DFT results

gaseous ZrCpMe⁻, quartet, anion of: (cyclopentadienyl)(methyl)zirconium
functional: ωB97X-D3(BJ)
remark: a ground state's spin is unsure
zero-point energy: 3.118 eV